Simulation summary

When the Mo(Mn) defect in YMnGe in Pnma (1 in every 8 substituted) is calculated with DFT (LDA), the electronic density of states near the Fermi level (within about 0.4 eV) is 0.858 states/eV per atom, the electron spin polarization in an energy window around EF is -6.67 %, the total spin moment ms of the cell is 2.148 μ_B and the highest spin magnetic moment among all atomic sites is 2.769 μ_B. We ran r2SCAN+rVV10 on Nb3Mn8Ir in P3m1 and found that its electronic density of states near the Fermi level (within about 0.4 eV) is 1.155 states/eV per atom. We ran DFT-r2SCAN on Mg substituting for Ag in YPtAg2 in I4/mmm (1 in 18) and found that its electronic density of states near the Fermi level (within about 0.4 eV) is 0.298 states/eV per atom. We ran BEEF-vdW on the Sn(i)^{0} defect in ZrMn6GaSn5 in P-6m2 (supercell size: 39 atoms) and found that its electronic density of states near the Fermi level (within about 0.4 eV) is 0.711 states/eV per atom, its electron spin polarization in an energy window around EF is -7.83 % and its highest spin magnetic moment among all atomic sites is 2.873 μ_B. We ran BLYP on the Hg(Zn) defect (site 3 of 3) in SrCa2Zn9 in C2/m (1 in every 27 substituted) and found that its electronic density of states near the Fermi level (within about 0.4 eV) is 0.428 states/eV per atom. We ran DFT-r2SCAN on VMoP2 in P-3m1 and found that its electronic density of states near the Fermi level (within about 0.4 eV) is 0.441 states/eV per atom. When the N(i)^{0} defect in RhCo6Ni2Al3 in Fmmm (supercell size: 36 atoms) is calculated with DFT-r2SCAN, the electronic density of states near the Fermi level (within about 0.4 eV) is 0.713 states/eV per atom, the electron spin polarization in an energy window around EF is -52.69 %, the total spin moment ms of the cell is 33.49 μ_B and the highest spin magnetic moment among all atomic sites is 1.926 μ_B. When Ti2CoCu3Al2 in Pm is calculated with DFT-PBEsol, the electronic density of states near the Fermi level (within about 0.4 eV) is 0.691 states/eV per atom, the Hill shear modulus is 50.46 GPa, the aggregate Young's modulus Y (VRH) is 135.6 GPa and the Hill-averaged Poisson ratio is 0.343. We ran DFT-HSE06 on the V(Cu)^{0} defect (site 1 of 2) in TaRhCu2 in I-4m2 (supercell size: 36 atoms) and found that its electronic density of states near the Fermi level (within about 0.4 eV) is 0.309 states/eV per atom. We ran HSE12 on the Ca(Zr) defect in CdI2-type ZrTe2 (1 in every 9 substituted) (remark: doubtful) and found that its electronic density of states near the Fermi level (within about 0.4 eV) is 0.200 states/eV per atom. When ordered Mg1.5Zn1.5La in R3m is calculated with DFT-PBEsol, the electronic density of states near the Fermi level (within about 0.4 eV) is 0.454 states/eV per atom. When the O(N) defect (next to 3 Hf and 3 Sc) in Sc5Hf3N8 in R-3m (1 in every 16 substituted) is calculated with DFT-r2SCAN, the electronic density of states near the Fermi level (within about 0.4 eV) is 0.220 states/eV per atom. When Ti8Ir2AgAu in I4/mmm is calculated with r2SCAN-L, the electronic density of states near the Fermi level (within about 0.4 eV) is 0.589 states/eV per atom and the enthalpy of mixing ΔH_mix from the P4/mmm end members Ti4IrAu and Ti4IrAg is -3.503 meV per atom. When VRh5 in Amm2 is calculated with DFT-HSE06, the electronic density of states near the Fermi level (within about 0.4 eV) is 0.843 states/eV per atom. When the V(Ni)^{0} defect (site 1 of 3) in MnFe2CoNi8 in P4/mmm (supercell size: 48 atoms) is calculated with DFT-PBEsol, the electronic density of states near the Fermi level (within about 0.4 eV) is 0.952 states/eV per atom, the electron spin polarization in an energy window around EF is -24.36 %, the total spin moment ms of the cell is 58.77 μ_B and the highest spin magnetic moment among all atomic sites is 2.983 μ_B. When La substituting for Ce in CeFe2P2 in I4/mmm (1 in 5) is calculated with DFT-HSE06, the electronic density of states near the Fermi level (within about 0.4 eV) is 0.403 states/eV per atom.